[PBEsol on r2SCAN+rVV10 geometries] vacuum-separated HfO2 (011) slab containing 8 cation planes and constructed from the non-centrosymmetric orthorhombic structure (space group Pca2_1), polar axis c, with 3 HF taken up on each face per 37 Å² cell (remark: not checked against measurements; sensitive to the arrangement of H): vacuum level of the positively polarized surface relative to the negatively polarized surface = -1.53 eV
[PBEsol on r2SCAN+rVV10 geometries] vacuum-separated ZrO2 (111) slab containing 5 cation planes and constructed from the non-centrosymmetric orthorhombic structure (space group Pca2_1), polar axis c, with 1 × (O replaced by 2 Cl) on each face per 46 Å² cell (remark: not checked against measurements; it may have no barrier to the lower form; only metastable): vacuum level of the positively polarized surface relative to the negatively polarized surface = -1.45 eV
[HSE06 on r2SCAN+rVV10 geometries] vacuum-separated Hf0.5Zr0.5O2 (001) slab containing 6 cation planes and constructed from the non-centrosymmetric orthorhombic structure (space group Pca2_1), polar axis c, Hf and Zr in alternate planes, with 1 H2O taken up on each face per 26 Å² cell, faces named by its polarization as cut (remark: not checked against measurements; the film left that phase as it relaxed, and what it became depends on the search; sensitive to the arrangement of H): vacuum level of the positively polarized surface relative to the negatively polarized surface = 0.55 eV